Calculated properties

- gaseous BH(tBu)2⁻, doublet, anion of: bis(tert-butyl)borane: ωB97X-D3(BJ) (remark: more diffuse functions might bind the anion more; the ion is at best metastable) Hirshfeld charge q(B) -0.13 e, q_Hirshfeld(terminal H on central B) -0.12 e, Hirshfeld charge on each tert-butyl ligand -0.37 e, Hirshfeld spin on B 0.57, Hirshfeld spin population on the terminal H atom bonded to the central B 0.05, Hirshfeld spin population on each tert-butyl ligand 0.19
- amorphous InGaZnO4 with a low mass density of 4.75 g cm⁻³, O atom (neighbours Zn at 1.89 Å (which has 4 O), In at 2.07 Å (5 O), In at 2.23 Å (5 O)), pristine structure from quench run 6, 1 eV line broadening, absolute energy scale set by the measured peak of ZnO: r²SCAN with a full core hole (remark: such values missed their lab check; a learned potential made the glass) oxygen K-edge photoabsorption onset (defined by σ reaching 0.25 Mb) 530.94 eV, E_centroid (O K-edge XAS, 528–548 eV) 538.14 eV, O K-edge NEXAFS peak position (1st of 4) 532.4 eV, position of the 2nd of 4 oxygen K-edge absorption peaks 534.2 eV, oxygen K-edge NEXAFS peak position (3rd peak out of 4) 537.9 eV, X-ray absorption peak energy E_p (O K edge, 4th of 4 peaks) 545.2 eV
- conversion of adsorbed CH3CH2OH to adsorbed CH3CHOH plus adsorbed hydrogen on Ru(0001) covered beforehand by 1.3 DMBD per nm², 1.59 nm² cell, dmbd: 2,3-dimethylbutadiene: RPBE//rev-vdW-DF2 reverse E_a relative to isolated adsorbed products 0.66 eV
- Ge in Fd-3m, ordered alloy with Be on 1 of 16 Ge sites, neutral Ge15Be cell of symmetry R3m, in tension along [111], other stresses relaxed: r²SCAN length of the most stretched Ge–Be bond at 25% tensile strain 4.891 Å
- the aqueous cleavage of the Ge-Ge bond of GeH(OH)2-GeH3 (a cluster model of germanium) by F⁻ with NH4⁺, 3 further explicit waters, etchant at 1 mol/L, its parts already together, direct path with no adduct: ωB97M-V/SMD//B3LYP-D4 (remark: this method missed its lab check; the change with temperature is unreliable; ωB97M-V's barriers for Ge and SiGe are far above those from measured etch rates) ΔG‡(80 °C, largest rise from reactants or any earlier minimum) 136.1 kJ/mol, log₁₀(k_TST/s⁻¹) per bond (80 °C, [preassociated etchant] = 1 M) -7.3
- zincblende BN, carbon dopant on a nitrogen site, net spin moment: 1 μB for charge 0, 0 μB for charge -1: HSE06 offset ΔQ of the potential energy curve minima for charge states 0 and -1 0.60 amu^½ Å, largest atomic displacement between the 0 and -1 charge states 0.10 Å
- orthorhombic Si2CN4 in Aea2, orthorhombic, scandium dopant on a carbon site: G0W0 from r²SCAN + r²SCAN relaxation energies (remark: less sure for a partly filled d or f shell; a charge may not be stable; the host's gap may be too narrow; not converged with the cell's size; not checked against measurements) (2+/+) defect level above the top of the valence band 2.26 eV, (+/0) defect level above the top of the valence band 2.42 eV
- HfO2 (polar orthorhombic Pca2₁) doped with Sc on 12.5% of the cation sublattice and charge-balanced by vacancies on 3.12% of O sites, Hf28Sc4O62 SQS (one configuration), (001) film strained biaxially by -2%, collective polarization reversal with role reversal of polar and spacer layers: r²SCAN (remark: not checked against measurements) ferroelectric switching energy barrier 67.3 meV per formula unit, ΔE(reversed − initial), same dopant site occupancy 36.3 meV per formula unit, spontaneous polarization P_s (half the switched charge along c) 48.0 μC/cm²
- cubic Y2O3, Pt_i diffusion, path: the lowest for long-range travel, charge 0: HSE06 (remark: not checked against measurements) lowest principal value of the elastic dipole difference, saddle point minus orientation-averaged ground state (positive = expansive) -17.4 eV, middle principal value of the elastic dipole difference between the transition state and the orientational average of the ground state, positive for expansion -7.3 eV, ΔP_max, largest principal elastic dipole of the transition state after subtracting the orientation-averaged ground-state dipole (positive for dilatation of the crystal) 2.3 eV
- orthorhombic IrSi in Pnma, orthorhombic, lithium dopant on a silicon site, chemical-potential range limited by precipitation of the pure elements or by vacancies forming spontaneously, without other compounds as competing phases: RPBE on r²SCAN geometries (remark: not checked against measurements) Li impurity formation energy in the Ir-rich limit, referenced to bulk Li 0.48 eV, Li impurity formation energy in the Si-rich limit, referenced to bulk Li 1.80 eV
- gaseous SrCl2, name: strontium dichloride: G0W0@ωB97X-D3(BJ)//ωB97X-D3(BJ) ionization energy of occupied level 1, counted from the highest, degenerate levels grouped 10.7 eV
- an O dangling bond (backed by one Si) with added F near the interface of SiO2 on Si(001) (model 2), 3.8 Å into the amorphous SiO2 from interface 2: HSE06 (remark: one site in one model; the passivant doesn't stay bonded at the defect; the defect moves or rebonds away from this site; its depth differs with its charge) spin-only total magnetic moment of the supercell, charge state -2 0.00 μB, nearest-neighbor distance of the F atom, to Si, charge state -2 1.678 Å, partial charge of the fluorine atom from intrinsic atomic orbitals, charge state -2 -0.60 e
- α-Al2O3, lanthanum-hafnium pair (La_Al–Hf_Al), defect charge +2, electron spin 1/2, point symmetry ~C1: r²SCAN on HSE06 geometries sum of Al atomic spin populations -0.01 electrons, sum of Hf atomic spin populations 0.00 electrons, sum of La atomic spin populations 0.04 electrons, sum of O atomic spin populations 0.98 electrons
- ligand-exchange pathway from ZnCl2 + SiH2I2 to ZnClI + SiH2ClI in the gas phase: transition-state theory with Eckart tunneling on PW6B95-D3(BJ)//ωB97X-D3(BJ) (remark: not checked against measurements) log10 of the bimolecular rate constant in cm³/(molecule·s) at 100 °C (high-pressure limit) -18.4, log10 of the bimolecular rate constant in cm³/(molecule·s) at 200 °C (high-pressure limit) -17.5, log10 of the bimolecular rate constant in cm³/(molecule·s) at 300 °C (high-pressure limit) -16.8, log10 of the bimolecular rate constant in cm³/(molecule·s) at 400 °C (high-pressure limit) -16.3
- cubic TaC in Fm-3m, cubic, Cd_i diffusion: r²SCAN cadmium Bader net charge in the minimum-energy state -0.39 e, μ(Cd) in the lowest-energy state 0 μB, relaxation volume in the lowest-energy state 26.3 Å³, minimum Cd-C distance in the ground state 2.09 Å, minimum Cd-Ta distance in the ground state 2.52 Å
- gaseous NCl, name: nitrogen monochloride: G0W0@ωB97X-D3(BJ)//ωB97X-D3(BJ) (remark: not checked against measurements) ionization energy of occupied level 7, counted from the highest, degenerate levels grouped 23.2 eV, ionization energy of occupied level 8, counted from the highest, degenerate levels grouped 29.4 eV, ionization energy of occupied level 9, counted from the highest, degenerate levels grouped 30.5 eV
- (10-10) face of GaN, capped with one F per top-layer Ga and one H per top-layer N, after adsorbing 2.0 HF per nm², removal of one surface atom as NH3(g), 0.99 nm^2 surface supercell: RPBE//r²SCAN+rVV10 (remark: not checked against measurements; an upper bound) removal energy at the easiest site found, with any ligands taken from the surface 1.93 eV
- gas-phase reaction of CuI with CH4 giving the oxidative-addition product CuH(CH3)I: ωB97M-V//ωB97X-D3(BJ) (remark: this method missed its lab check on transition metals' reaction enthalpies; a species has a lower, rearranged form; a species is a high-lying triplet, not what would really form) H(products) − H(reactants) at 298 K 272.5 kJ/mol, Gibbs free energy of reaction at 100 °C and 1 bar 302.7 kJ/mol, Gibbs free energy of reaction at 200 °C and 1 bar 310.9 kJ/mol, Gibbs free energy of reaction at 300 °C and 1 bar 318.8 kJ/mol, Gibbs free energy of reaction at 400 °C and 1 bar 326.4 kJ/mol
- tetragonal IrO2 in P4_2/mnm, tetragonal, vacancy-mediated migration of rhodium, Ir sublattice, paired with V_Ir, rich limits at the elemental references or the onset of spontaneous vacancy formation, other compounds not considered: PBEsol on r²SCAN geometries (remark: the same calculation in r2SCAN missed its lab check; diffusion in real samples may be far faster) Q with thermal equilibrium vacancies (Ir-rich limit) 7.49 eV, Q with thermal equilibrium vacancies (O-rich limit) 4.83 eV
- α-quartz GeO2 in P3_121, trigonal, silicon-silicon pair (Si_Ge–Si_Ge), charge 0, C1 symmetry, local vibrational mode: the 2nd highest of 16: RPBE at r²SCAN's lattice (remark: its lab check passed, but had no case like this) ω_harm 995 1/cm
- AlN(10-10), with one NH2 on each top Al and one H on each top N, band of the rock of NH2 bonded to Al (mixed with the wag of NH2 bonded to Al; the lower in wavenumber of 2 such; one mode per cell) at the reacting site after the step N-H* + Hf(NMe2)4 → N-Hf(NMe2)3* + HNMe2, 0.9 nm² cell: PBEsol (remark: not checked against measurements; the product may have lower forms; less sure, as it couples to atoms that were held) infrared intensity I_⊥ (per cell, field perpendicular to the surface plane) 0.4 km/mol
- ligand-exchange pathway from W(CH3)6 + SiH2Cl2 to W(CH3)5Cl + SiH2ClCH3 in the gas phase: ωB97X-D3(BJ) length of the reacting W–C bond in the first reactant 2.13 Å, first-reactant Mayer bond order for the W–C bond that undergoes reaction 1.09, q_Hirshfeld(W) in the first reactant 0.64 e, internuclear distance of the reacting Si–Cl bond in the second reactant 2.04 Å, Si–Cl Mayer bond order in the second reactant (reacting bond) 1.18, net atomic charge of Si in the second reactant from Hirshfeld analysis 0.35 e
- LaCl3(10-10), reaction La(CF3COO)* + Cl* + CF3COOH(g) → La(CF3COO)2* + HCl(g) at a top La atom (originally bonded to 8 Cl), 1.96 nm² cell: ωB97M-V//r²SCAN+rVV10 (remark: not checked against measurements) ligand uptake energy (negative = exothermic) -0.25 eV
- one P atom on free-standing monolayer h-BN with a single B vacancy whose 3 rim atoms are replaced by O: rev-vdW-DF2 on r²SCAN+rVV10 geometries (remark: barely checked against measurements) BE at the most stable site (vs. gas-phase atom, positive if bound) 0.17 eV, energy relative to an adatom on the pristine sheet, at its deepest site -0.01 eV